Simulation summary

[vdW-DF3-opt2] bismuth dioxide (C2/c), -0.8% strain applied along the [100] axis: energy difference ΔE with respect to the unstrained lattice = 0.448 meV per atom, uniaxial tensile stress (negative in compression) = -1.069 GPa
[MACE-MPA-0 (machine-learned potential)] GaAsO3 (R3m): elastic stiffness constant C11 = 191.2 GPa, elastic stiffness constant C12 = 105.5 GPa, elastic stiffness constant C13 = 18.85 GPa, elastic stiffness constant C33 = 103.7 GPa, elastic stiffness constant C44 = 2.57 GPa